Pb4SnTeS4 (R3m), (0001) surface | r2SCAN+rVV10 | surface energy: 0.40 J/m²